Calculated properties

Formula  Case  Functional  Remark  Initial-state ΔBE(In 1s) vs. the In mean in the defect-free film [eV]  Initial-state In 1s core-level binding energy shift relative to the same atom in the defect-free structure [eV]
InGaZnO4 (amorphous, quench rate = 270 K/ps)  In atom (bonded to 6 O; 3.82 Å from the defect) at an O vacancy holding one H (charge -1; as H on metal; the missing O was bonded to 2 In and 1 Ga; nearest metals In at 1.8 Å, Ga at 2.1 Å, In at 2.4 Å, In at 3.5 Å and Ga at 3.5 Å)  r2SCAN meta-GGA  not checked against measurements; a learned potential made the glass; it may ionize in a larger cell; metals trap two of the electrons, and in HSE06 such forms are almost never as stable as charge +1; without the cell's charged background, about 0.2 eV higher per unit of positive charge; with the core hole its sign may differ  -0.28  -0.32